Calculated properties

With rev-vdW-DF2, we obtain for the reaction Si(CH3)(OC(CH3)(CHC(CH3)(O)))* → acac* + SiCH3* on Ru(0001) (acac: acetylacetonate) (remark: this method missed its lab check) an activation barrier from the adsorbed reactant of 0.53 eV.

With r2SCAN on r2SCAN+rVV10 geometries, we obtain for a C atom (in C6H18HfMgN3O; bonded to 3 H and N; one of 6 alike) of the adsorbed product of the step Mg-O-H* + Hf(NMe2)4 → Mg-O-Hf(NMe2)3* + HNMe2 (earlier: MgCp2 binds at O-H and loses Cp as CpH, then H2O replaces the grafted group's Cp with OH, releasing CpH) on OH-terminated α-cristobalite SiO2(101) bearing 4.9 single Si–OH groups per square nanometer (coverage = 0.61/nm2) (remark: the product may have lower forms) a Bader charge of C (ground state) of 0.39 e, a Bader charge of C (with the core hole, counting its charge) of -0.74 e, an adsorbate's gain of Bader electrons with the core hole (which overstates the charge transfer) of 0.04 and a range of the initial-state C 1s shifts over the like atoms (highest less lowest) of 0.47 eV.